Calculated properties

crystal	space group	theory	remark	ratio of bulk modulus to shear modulus	speed of longitudinal sound waves [km/s]	transverse sound velocity [km/s]	average sound velocity [km/s]	ΘD [K]	lower limit of lattice thermal conductivity [W/mK]
Ca2LaZn2Ga2	R-3m	r2SCAN	metallic, and in good metals electrons carry most of the heat	1.19	3.82	2.40	2.65	265	0.54
PdTa₆V	I4/mmm	r2SCAN	metallic, and in good metals electrons carry most of the heat	2.96	4.37	2.11	2.37	274	0.72
BaPdSiSn₂	I4mm	r2SCAN	metallic, and in good metals electrons carry most of the heat	1.90	4.13	2.30	2.56	262	0.57
Ti5Mn3	P4/mmm	r2SCAN	metallic, and in good metals electrons carry most of the heat	3.15	5.46	2.58	2.90	355	1.0
Ca₈NiZn₂	C2/m	r2SCAN	metallic, and in good metals electrons carry most of the heat	2.63	3.76	1.89	2.12	195	0.40
AgGe₄Pt₂	C2/m	r2SCAN	metallic, and in good metals electrons carry most of the heat	5.38	3.55	1.37	1.56	175	0.50
GaPt₆Rh	Fmmm	r2SCAN	metallic, and in good metals electrons carry most of the heat	3.92	4.26	1.86	2.10	254	0.73
CuNiY	P6̄m2	r2SCAN	metallic, and in good metals electrons carry most of the heat	4.66	4.38	1.79	2.02	232	0.65
Fe₃GeTa₂	P6₃/mmc	r2SCAN	metallic, and in good metals electrons carry most of the heat	1.83	5.21	2.93	3.26	406	1.1
CoCuY₃	C2/m	r2SCAN	metallic, and in good metals electrons carry most of the heat	2.92	3.62	1.76	1.97	204	0.48
C₇H₈O₉PbS	P1̄	r2SCAN+rVV10	-	2.69	3.70	1.84	2.07	288	0.90
CoMgZn	Imma	r2SCAN	metallic, and in good metals electrons carry most of the heat	1.75	5.44	3.10	3.45	421	1.1